Computed values

the Σ43 (335)[1-10] symmetric tilt grain boundary in fcc Au / PBEsol+SOC + Landauer transport (remark: the same calculation in r2SCAN missed its lab check; a lower structure may exist) / area-normalized resistance: 0.243 fΩ m² / average reflection probability R: 17.2 % / Landauer conductance per unit area: 0.7091 ×10¹⁵ S/m²
4H-SiC [P63mc], Pd on Si's site, on the hexagonal site of Si, net spin 3 μB at charge -1 and 2 μB at charge -2 / r²SCAN (remark: such values missed their lab check) / FWHM at 0 K of the luminescence from hole capture by a centre of charge -2: 0.33 eV
gas-phase electron-impact dissociative ionization BOI + e⁻ → O⁺ + BI + 2e⁻ / B2GP-PLYP-D3(BJ)//ωB97X-D3(BJ) (remark: not checked against measurements) / reaction threshold energy from thermochemistry at 0 K: 22.24 eV
gas-phase dissociative ionization e⁻ + ZnMe(SiCl3) → Zn(SiCl3)⁺ + CH3 + 2 e⁻ / PBE0-D3(BJ)//ωB97X-D3(BJ) (remark: not checked against measurements) / reaction threshold energy from thermochemistry at 0 K: 10.20 eV
gaseous As(SH)3, name: tris(sulfanyl)arsine / binary-encounter-Bethe (BEB) theory on Hartree-Fock orbitals with an ωB97M-V threshold (remark: not checked against measurements) / total electron-impact ionization cross section at 10 eV: 0.230 Å² / total electron-impact ionization cross section at 12 eV: 1.26 Å² / total electron-impact ionization cross section at 15 eV: 3.54 Å² / total electron-impact ionization cross section at 20 eV: 7.47 Å² / total electron-impact ionization cross section at 30 eV: 12.2 Å² / total electron-impact ionization cross section at 50 eV: 15.4 Å²
tantalum mononitride [P-6m2], self-supporting film (orientation (11-20), thickness 1.76 nm), 12 atomic layers, 300 K, current along [0001] / RPBE on rescaled r2SCAN geometries (remark: not checked against measurements) / conductance per unit width in the ballistic limit: 5.76 G₀/nm / ballistic electrical conductance divided by cross-section area: 0.251 ×10¹⁵ S/m² / bulk-normalized ballistic conductance per area: 8.97 / ratio of electrical conductivity to that of the bulk for a common constant relaxation time: 8.79 / ratio of majority-spin to total ballistic conductance: 57 %
gaseous SeHBr, name: bromohydridoselenium / binary-encounter-Bethe (BEB) theory on Hartree-Fock orbitals with an ωB97M-V threshold (remark: not checked against measurements) / total electron-impact ionization cross section at 70 eV: 8.53 Å² / total electron-impact ionization cross section at 100 eV: 7.91 Å² / total electron-impact ionization cross section at 200 eV: 5.84 Å² / total electron-impact ionization cross section at 500 eV: 3.24 Å² / total electron-impact ionization cross section at 1000 eV: 1.91 Å²
an extra Cu atom in amorphous Hf2Si2O5N2, charge +1, mean over cells / PBEsol on r2SCAN geometries (remark: not checked against measurements; a learned potential made the glass) / barrier to diffuse 10 Å from its lowest-energy site: 1.78 eV